Crystal, Symmetry, System, Method, Remark, Result
monoclinic Ga4Ba3Si2, "C2/m, monoclinic", "neutral Vac_Si defect, 27-atom supercell, referenced to the pure elements", HSE06, doubtful: it includes the strain energy of another functional's geometry, formation energy 2.08 eV
monoclinic AgKRbP, "P21/m, monoclinic", "neutral Vac_K defect, 32-atom supercell, referenced to the pure elements", r2SCAN+D4, -, formation energy 1.57 eV
tetragonal Zn2Pd3Nb, "P4/mmm, tetragonal", -, PET-OMAD-S (machine-learned potential), -, elastic stiffness constant C44 97.34 GPa; VRH Poisson's ratio 0.324; longitudinal wave velocity of the polycrystalline aggregate 4.951 km s⁻¹; transverse elastic wave velocity in the polycrystal 2.526 km s⁻¹; Debye temperature ΘD from the average sound velocity 346.3 K
Cu2ZnGeTe4, I-42m, "Co substituting for Cu, 1 in 8", LDA, "doubtful: the moment doesn't fit the electron count, so bands are partly filled on this k-mesh", total spin moment ms of the cell 2.196 μB; highest spin moment of any atom 1.809 μB
rhombohedral ZrYHCl, "R3m, rhombohedral", "Sc_Y defect, 1 in every 7 substituted", r²SCAN, -, lattice parameter a 3.519 Å; unit cell dimension c 22.04 Å; mean dopant–neighbour distance over the 3 closest atoms 2.728 Å; ΔV/V (per-atom volumes) -1.522 %
monoclinic Sn3Te2S2, "C2/m, monoclinic", -, PET-OMAD-S (machine-learned potential), -, V/N 28.1 Å^3/atom
trirutile VTa2O6, -, "Nb_V defect, 1 in every 4 substituted", HSE06, not the ground state, calculated widest DOS gap near the Fermi level EF 0.230 eV; calculated energy gap between occupied and unoccupied states 0.000 eV; total spin moment ms of the cell 8 μB; highest spin moment of any atom 2.341 μB
orthorhombic AlGaSe3, "Cmc21, orthorhombic", -, LDA, -, reciprocal of the direction-averaged inverse hole effective mass 1.413 m_0
ilmenite nickel(II) titanate, "R-3, rhombohedral", "Bi_Ti defect, 1 in every 8 substituted", PBEsol, not the ground state, ΔE_sub 7.31 eV
rhombohedral Al3In2PAs4, "R3m, rhombohedral", -, HSE06, -, calculated widest DOS gap near the Fermi level EF 1.412 eV; calculated energy gap between occupied and unoccupied states 1.412 eV
trigonal AlNbZrC, "P-3m1, trigonal", "Si_Al defect, 1 in every 8 substituted", rev-vdW-DF2, doubtful: it includes the strain energy of another functional's geometry, ΔE_sub -0.28 eV
hexagonal AuAgBa2As2, "P-6m2, hexagonal", "(11-20) slab, 9.1 Å thick layer", HSE06, -, calculated Eg (direct) 0.928 eV
orthorhombic GaAu5Sc6, "Cmmm, orthorhombic", "(010) slab, 14.3 Å thick layer", vdW-DF3-opt1, -, E_vac − EF 3.92 eV
monoclinic Zn4Cd2S3Se3, "Pm, monoclinic", "Sb_Se defect (site 2 of 3), 1 in every 6 substituted", PBEsol, -, calculated energy gap between occupied and unoccupied states 0.000 eV
hexagonal AuTi4SiN2, "P-6m2, hexagonal", "neutral N_Si defect, 32-atom supercell", SOGGA, -, density of electronic states g(E) within roughly 0.4 eV on either side of the Fermi level 0.493 states/eV per atom
tetragonal AuPtFe2, "P4/mmm, tetragonal", "(110) slab, 5.7 Å thick layer", rMS-RPBEl, -, magnetic moment 1.72 Bohr magnetons per atom
SnGe3Se3Te, Cm, "(010) surface, 6.1 Å film", r²SCAN, -, ionization energy 5.22 eV
tetragonal Ag4HfMg5, "P4/mmm, tetragonal", "(110) slab, 6.7 Å thick layer", PBEsol, -, E_vac − EF 3.87 eV
cubic CuTi3, "Pm-3n, cubic", "neutral Vac_Cu defect, 32-atom supercell", r²SCAN, -, "avg. 1NN radial relaxation around the defect (+ outward, − inward) 0.044 Å; largest displacement magnitude among host-lattice atoms 0.044 Å"
Sc8Pd4AgHgIn2, P2/m, -, r²SCAN, -, density of electronic states g(E) within roughly 0.4 eV on either side of the Fermi level 0.707 states/eV per atom; mixing energy relative to Sc4Pd2AgIn and Sc4Pd2HgIn in the R-3m structure 0.370 meV atom⁻¹
tetragonal Zn5Cu4Ag, "P4/mmm, tetragonal", "(101) slab, 11.2 Å thick layer", r²SCAN, -, E_vac − EF 4.39 eV
monoclinic Ni2TiHf, "P21/m, monoclinic", "(010) slab, 5.9 Å thick layer", HISS, -, calculated VBM–CBM gap 0.00 eV
tetragonal GaNi3La2Ge4, "P-4m2, tetragonal", "neutral Ga_La defect, 30-atom supercell, referenced to the pure elements", r²SCAN, -, formation energy 3.85 eV
orthorhombic Ag2TeS, "Cmc21, orthorhombic", -, HSE06, -, density of electronic states g(E) within roughly 0.2 eV on either side of the Fermi level 0.054 states/eV per atom